DFT results

formula  symmetry  functional  small-sphere absorption in water over the 400–700 nm range [μm²/μm³]  small-sphere absorption in water over the 700–1350 nm range [μm²/μm³]
intermetallic Cu₅Au₂Zn₄  C2/m  DFT-r2SCAN  24  1.0
Sc4C2SbSe  P-6m2  DFT-r2SCAN  18  7.0
intermetallic Ag₂Au₄Zn  Cmmm  DFT-r2SCAN  32  1.5
intermetallic PtAuSn₂  Pmmn  DFT-r2SCAN  15  4.9
La₂PdAu₃Ge₄ (lanthanum palladium gold germanide)  P4mm  DFT-r2SCAN  16  7.1
ScTe₅ (scandium telluride)  Cmcm  r²SCAN+rVV10  23  3.6
Zr₆Zn₂₃Si (zirconium zinc silicide)  Fm3̄m  DFT-r2SCAN  11  4.5
LaScIr4  F-43m  DFT-r2SCAN  11  2.7
Y₆BTe₅  C2/m  r²SCAN+rVV10  11  12
La₂LuS₃ (lanthanum lutetium sulfide)  P3̄m1  DFT-r2SCAN  52  6.4
intermetallic Sc₃Pd₁₂Bi  P4/mmm  DFT-r2SCAN  9.9  4.5
ErRh₃Si₂ (erbium rhodium silicide)  P6/mmm  DFT-r2SCAN  21  3.8